At the r²SCAN+rVV10 level, BaIrAuBi2 (P21/m) shows a computed band-gap energy of 0.00 eV.
At the r2SCAN level, the Ni-Rh-Pt compound Ni₂Rh₄Pt₃ (C2/m) shows a mean atomic volume of 13.8 Å3/atom.